Computed values

Crystal	Symmetry	Case	Method	Remark	Result
zinc blende CdTe	F-43m	interstitial B atom	r2SCAN+rVV10 with HSE06 band edges	a lower state may be missing; spin-orbit coupling matters here, and is left out; a charge may not be stable	(1+/0) donor level above the valence band 1.52 eV; (1+/0) donor level below the conduction band 0.05 eV; (0/1-) acceptor level above the valence band 1.54 eV; (0/1-) acceptor level below the conduction band 0.03 eV
Pb2ZrTiO6	R3m	Pt on Ti's site	r2SCAN with HSE06 band edges	spin-orbit coupling matters here, and is left out; less sure for a partly filled d or f shell; may be too deep; the host's gap is unsure	(0/2-) transition level above the valence band 2.74 eV; (0/2-) transition level below the conduction band 1.14 eV
cristobalite-like GeSe2	I-42d	Au incorporated on the Ge sublattice	r2SCAN+rVV10 with HSE06 band edges	spin-orbit coupling matters here, and is left out; less sure for a partly filled d or f shell	(1+/0) donor level above the valence band 0.37 eV; (1+/0) donor level below the conduction band 2.00 eV; (0/1-) acceptor level above the valence band 0.69 eV; (0/1-) acceptor level below the conduction band 1.68 eV; (1-/2-) double acceptor level above the valence band 1.74 eV; (1-/2-) double acceptor level below the conduction band 0.64 eV
an adatom of Co on free-standing monolayer 1T-HfS2	-	-	rev-vdW-DF2	depends on the cell's size; such values missed their lab check	(0/1-) acceptor level above the valence band 1.05 eV; (0/1-) acceptor level below the conduction band 0.17 eV; (0/-1) charge transition level relative to the vacuum level -5.47 eV
monoclinic HfO2	-	Y–Cu defect pair (Y(Hf)–Cu(i)), lowest-energy structure taken separately for each charge	r2SCAN meta-GGA	not checked against measurements	(2+/1+) double donor level above the valence band 0.55 eV; pressure coefficient of the (+2/+1) charge transition level with respect to the valence band edge -1 meV/GPa; linear pressure coefficient of E_CBM − ε(+2/+1) 7 meV/GPa
wurtzite AlN	P63mc	Zn on Al's site next to interstitial H, net spin 1 μB at charge -1 and 0 μB at charge -2	HSE06 hybrid DFT	one charge is never the lowest (negative U); the pair isn't bound at some charges	(1-/2-) double acceptor level above the valence band 2.87 eV; (1-/2-) double acceptor level below the conduction band 2.73 eV
As_Ga defect in a free-standing GaS monolayer	-	-	dielectric-dependent range-separated hybrid r2SCAN	such values missed their lab check	(0/1-) acceptor level above the valence band 3.07 eV; (0/1-) acceptor level below the conduction band 1.22 eV; (0/-1) charge transition level relative to the vacuum level -4.26 eV; (1-/2-) double acceptor level above the valence band 3.71 eV; (1-/2-) double acceptor level below the conduction band 0.58 eV; (-1/-2) charge transition level relative to the vacuum level -3.63 eV
ZrSiO4	I41/amd	interstitial Cl	G0W0@r2SCAN + r2SCAN relaxation energies	a lower state may be missing; the host's gap may be too narrow; not converged with the cell's size; not checked against measurements	(1+/1-) transition level above the valence band 2.84 eV
α-AlF3	-	interstitial Ag atom	DD-RSH-CAM	a lower state may be missing; the guest may have taken a host atom's site; less sure for a partly filled d or f shell; a charge may not be stable; the host's gap may be too wide; this method missed its lab check	(0/1-) acceptor level above the valence band 12.85 eV; (0/1-) acceptor level below the conduction band 2.68 eV
hexagonal La2O3	-	Bi incorporated on the La sublattice, total magnetic moment 0 μB for q = 0 and 1 μB for q = -1, metastable configuration at q = 0	DD-r2SCAN	one charge is never the lowest (negative U)	(0/1-) acceptor level above the valence band 4.48 eV; (0/1-) acceptor level below the conduction band 1.56 eV
Zn interstitial in a-La2Si2O7	-	most stable site in each amorphous cell, cell-averaged	PBEsol on r2SCAN geometries	not checked against measurements; a learned potential made the glass	(2+/0) transition level above the valence band 3.11 eV
α-Al2O3	R-3c	In on Al's site, net spin 1 μB at charge +1 and 0 μB at charge 0	r2SCAN meta-GGA	one charge would lose its carrier to a band; depends on the cell's size; this method missed its lab check	(1+/0) donor level above the valence band -0.10 eV; (1+/0) donor level below the conduction band 7.25 eV